Simulation summary

Compound  Symmetry  System  Theory  Remark  Substitution energy E_sub [eV]
4H-SiC  P6₃mc  point defect P_Si (site 1 of 2), 1/16 substitution  r2SCAN+D3(BJ)  doubtful: it includes the strain energy of another functional's geometry  2.32
Ni₆InAs  P4/mmm  point defect Al_In, 1/4 substitution  PET-OMat-S (machine-learned potential)  -  -1.44
B1 TiC  -  point defect Bi_Ti, 1/16 substitution  PET-MAD-S 1.6 (machine-learned potential)  -  8.29
Pt2SSe3  P3m1  Cl substituting for S, 1 in 4  DFT-LDA  doubtful: it includes the strain energy of another functional's geometry  0.39
WGeSi  I4mm  point defect Ga_Ge, 1/9 substitution  PET-MAD-S 1.6 (machine-learned potential)  -  -0.31
ordered Ge₀.₃Si₀.₇  Cm  point defect Al_Ge (site 1 of 3), 1/9 substitution  GGA-PBE  -  0.65
CuAu-ordered GaP₀.₅As₀.₅  P-4m2  point defect S_P, 1/8 substitution  GGA-PBEsol  -  0.53
ordered Ga₀.₅In₀.₅As  P3m1  point defect Cd_In (site 1 of 2), 1/8 substitution  GGA-PBE  doubtful: it includes the strain energy of another functional's geometry  0.61
Cd2Hg2SeTe3  P3m1  I substituting for Se, 1 in 4  GGA-PBEsol  -  -0.07
ordered W₀.₂₅Mo₀.₇₅N  P-3m1  point defect Nb_W, 1/4 substitution  r²SCAN  -  -2.16
MoSeTe  P63mc  Sb substituting for Se, under +1% of biaxial strain in the (0001) plane, 1 in 8  SevenNet-l3i5+D3(BJ) (machine-learned potential)  -  1.20
InGa₃Al₂N₆  Pm  point defect Pb_Al (site 2 of 2), 1/4 substitution  LAK  doubtful: it includes the strain energy of another functional's geometry  6.31